Crystal, Case, Method, Shortest bond from adsorbate C to surface Ga [Å], Shortest bond from adsorbate C to surface N [Å], Largest C-C bond length change upon adsorption [Å], Maximum adsorption-induced C–F bond length change [Å]
hexafluorobutadiene adsorbed on bare GaN(10-10), "intact molecule, surface coverage 1.01 nm^-2", r2SCAN+rVV10, 2.07, 1.43, 0.214, 0.076